Computed values

- Ta₃VC₄ (tantalum vanadium carbide) (Pmmm): revTPSS (remark: doubtful: it includes the strain energy of another functional's geometry) E_form -0.66 eV atom⁻¹